## reaction Ir(CH2CHCHCH2)(Cp)* → Ir(CH2CHCCH2)(Cp)* + H* on Ir(211) precovered with 7.7 NH per nm², 1.82 nm² cell
harmonic transition-state theory on optB88-vdW//rev-vdW-DF2 results
remark: the same calculation in rev-vdW-DF2 missed its lab check on clean surfaces' barriers; the barrier may be too high, as the path starts above the reactants' lowest state; may be too fast, as any rise to the separated fragments isn't counted
log10 of the forward rate constant in s⁻¹ (200 °C): 1.9
log10 of the forward rate constant in s⁻¹ (300 °C): 3.8
log10 of the forward rate constant in s⁻¹ (400 °C): 5.2

## reaction Rh(EtCp)(cod)* → Rh(cod)* + (EtCp)* on Rh(211) precovered with 7.3 CO per nm², 1.78 nm² cell, cod: 1,5-cyclooctadiene
harmonic transition-state theory on optB88-vdW//rev-vdW-DF2 results
remark: the same calculation in rev-vdW-DF2 missed its lab check on clean surfaces' barriers; may be too fast, as any rise to the separated fragments isn't counted
log10 of the forward rate constant in s⁻¹ (200 °C): 6.0
log10 of the forward rate constant in s⁻¹ (300 °C): 7.2
log10 of the forward rate constant in s⁻¹ (400 °C): 8.1
log10 of the reaction probability per collision from the gas (300 °C, if the layer doesn't block it): 0.0

## reaction Ru(C2H5)Cp(CO)2* → Ru(cyclo[CCHCHCHCH])(C2H5)(CO)2* + H* on Ru(0001) precovered with 7.5 CO per nm², 1.59 nm² cell
harmonic transition-state theory on RPBE//rev-vdW-DF2 results
remark: may be too fast, as any rise to the separated fragments isn't counted; the reactant is unbound in this method, so this means little
log10 of the forward rate constant in s⁻¹ (200 °C): 6.1
log10 of the forward rate constant in s⁻¹ (300 °C): 7.2
log10 of the forward rate constant in s⁻¹ (400 °C): 8.0

## *CH3OH → *CH3O + *H on PF3*-precovered Mo(110), 3.6 PF3* nm⁻², 1.12 nm² cell
harmonic transition-state theory on RPBE//rev-vdW-DF2 results
log10 of the forward rate constant in s⁻¹ (200 °C): 10.6
log10 of the forward rate constant in s⁻¹ (300 °C): 11.1
log10 of the forward rate constant in s⁻¹ (400 °C): 11.4
log10 of the backward rate constant in s⁻¹ (300 °C, per site at unit coverages): -0.3

## H atom transfer from adsorbed CH3N(CH2)CH2 to the Al-terminated NiAl(100) surface, leaving CH3N(CH)CH2*
harmonic transition-state theory on r2SCAN+rVV10//rev-vdW-DF2 results
remark: the same calculation in rev-vdW-DF2 missed its lab check on barriers
log10 of the forward rate constant in s⁻¹ (200 °C): 1.7
log10 of the forward rate constant in s⁻¹ (300 °C): 3.9
log10 of the forward rate constant in s⁻¹ (400 °C): 5.4
log10 of the backward rate constant in s⁻¹ (300 °C, per site at unit coverages): 2.6

## reaction NiCp(NO)* → Ni(Cp)* + NO* on Ni-terminated δ-Ni2Si(100) (axes b < a < c) precovered with 13.4 Si per nm², 1.05 nm² cell
harmonic transition-state theory on rev-vdW-DF2 results
remark: this method missed its lab check on clean surfaces' barriers; an adsorbed state may be short-lived; may be too fast, as any rise to the separated fragments isn't counted
log10 of the forward rate constant in s⁻¹ (200 °C): 6.3
log10 of the forward rate constant in s⁻¹ (300 °C): 7.5
log10 of the forward rate constant in s⁻¹ (400 °C): 8.3